Calculated properties

PdSb3Zr2 (#115)
functional: PET-OMAD-S (machine-learned potential)
remark: without LO-TO splitting
highest optical phonon frequency at Γ: 200 1/cm

HfO5W (#38)
functional: r²SCAN
heat of formation: -2.79 eV atom⁻¹

AuCa2Co3 (#166)
functional: v2-sregTM
net magnetization: 0.62 μB/atom

SbSe2Te3 (#6)
functional: PET-OMAD-S (machine-learned potential)
remark: doubtful: the cell and its end members may not have kept one structure
SbTe5–SbSe5 mixing energy (P2/m endmembers as reference): -26.53 meV/atom

Cd2Fe3Si (R-3m), +1.6% biaxial strain in the (0001) plane
functional: LDA
atomic volume: 13.6 Å3/atom

Al2MgSe4 (#82)
functional: PET-OMat-S (machine-learned potential)
atomic volume: 26.2 Å3/atom

TiV2Ga3 (Cmmm), -2.4% uniaxial strain along [010]
functional: PET-OMAD-S (machine-learned potential)
lowest q = 0 optical phonon frequency ν_opt (minus sign if imaginary): 160.8 1/cm

Cu3GaSr (#107)
functional: r²SCAN
lowest q = 0 optical phonon frequency ν_opt (minus sign if imaginary): 38.26 1/cm

FeLa3Sn (#99)
functional: GGA-PBEsol
heat of formation: -0.41 eV atom⁻¹

Hf2V3Ag (R-3m)
functional: WC
density of states within about 0.2 eV of the Fermi energy: 1.110 states/eV per atom

P2Se (#11)
functional: BEEF-vdW
remark: doubtful: the gap is so narrow that the bands may be inverted
hole conductivity effective mass (directional harmonic mean): 0.334 m0

AsGa2InP2 (#119), at 0.5 GPa
functional: PBEsol+D3
calculated band gap: 0.74 eV

GePb2Sn (#25)
functional: LDA
bulk modulus K: 43 GPa

CdIn2Pd9 (#164)
functional: HSE
density of states within about 0.4 eV of the Fermi energy: 0.575 states/eV per atom

Ca4Ni (#221)
functional: MS2
density of states within about 0.2 eV of the Fermi energy: 0.690 states/eV per atom

Cs2K2Mg4SbP3 (I4mm)
functional: GGA-PBEsol
Debye temperature from elastic constants: 232.7 K